cubic gallium(III) arsenide, Moᵢ, charge 0, atom: As with 4 Ga at 2.44 to 2.51 Å and 1 Mo at 2.86 Å, 2.9 Å from the defect by HSE06 ΔSCF on r2SCAN geometries (remark: such values missed their lab check; one k-point can split like atoms by about 0.3 eV) -> As 3d binding energy shift with respect to the pristine bulk -0.09 eV
Al₂O₃-on-In₀.₅Ga₀.₅As heterostructure with (110) substrate orientation, As atom (bonded to 2 Ga at 2.49 Å and 2 In at 2.62 Å; 9.1 Å into the In0.5Ga0.5As from the interface) in a stack by r2SCAN ΔSCF on HSE06 geometries (remark: atoms' shifts narrowly missed their lab check; one small model of the interface; the alloy is an ordered stand-in) -> As 3d binding energy shift relative to the average inside the In₀.₅Ga₀.₅As layer 0.01 eV